DFT-r2SCAN gives a boron interstitial defect (B_{i}) in hexagonal PdTe (remark: with the framework broken) a binding energy of one added B atom of -2.29 eV. DFT-HSE06 predicts that Cd2S4Si in I-4 has a computed band gap of 3.16 eV. DFT-r2SCAN predicts that the (001) facet of NTaZr in P4/nmm has an adsorption energy of whole H2 in r2SCAN of -0.19 eV. DFT-HSE06 predicts that AuLaO3 in Pbcm has a computed band gap of 3.51 eV. RPBE gives the (0001) facet of Ge3Mn5 in P63/mcm an adsorption energy of H by RPBE of -0.57 eV, an adsorption energy of OH by RPBE of -0.76 eV and an adsorption energy of H less that of OH by RPBE of 0.19 eV. DFT-r2SCAN predicts that NaNdO8Se2 in P-1 has a density of 4.47 g/cm³ and an energy above competing phases of -44 meV/atom. DFT-r2SCAN gives MoNi8 in I4/mmm a density of 9.55 g/cm³, an energy above competing phases of 28 meV/atom, a cohesive energy of 4.76 eV/atom and a states at Fermi level of 1.07 per eV per atom. r2SCAN+rVV10 predicts that Mg2O5S in C2/m has a volume of 12.4 Å³ per atom. DFT-r2SCAN predicts that Ba2LaPd9 in R-3m has a computed band gap of 0.00 eV. DFT-r2SCAN gives AsOV3 in Cmcm a shear modulus of 63 GPa and a Young's modulus of 161 GPa. DFT-r2SCAN predicts that a dilute solid solution of molybdenum in C3N4Zr8 in C2/m has a heat of solution of Mo of 2.00 eV, a heat of solution of Mo at saturation of 2.00 eV and a change of volume by one atom of Mo of -5.4 Å³. the study of doping limits (r2SCAN+rVV10, against HSE06's band edges) predicts that CaP2Zn2 in P-3m1 has a n-type doping limit below the conduction-band bottom of 0.10 eV and a p-type doping limit above the valence-band top of -0.84 eV.